Calculated properties

Compound; Case; Theory; Remark; Result
trimethyl(pyrrolidino)silane adsorbed on hydroxylated monoclinic ZrO2(-111), with 4.5 bridging OH per nm²; coverage 0.75 per nm², intact; r²SCAN+rVV10; -; "shortest H(adsorbate)-Zr(surface) bond length 2.67 Å; d_min(H···N) for O-H···N hydrogen bonds donated by the surface 1.76 Å; largest adsorption-induced change in Si-N bond length 0.032 Å; largest adsorption-induced change in C-N bond length 0.022 Å; largest change in C-C bond length on adsorption -0.011 Å"
atomic H adsorbed on the clean ZrN(100) surface; coverage 0.73 per nm²; r²SCAN+rVV10; the program warned about an electronic state; shortest H(adsorbate)-Zr(surface) bond length 1.94 Å